Simulation summary

r2SCAN gives the Mo-Mo contact between bcc (110) faces with interfacial O at 3.6 at/nm² (lower layer first, close-packed rows parallel) (remark: an idealized interface) a mean net atomic charge of interlayer O (Bader analysis) of -1.19 e and a shortest O–Mo interatomic distance of 2.03 Å.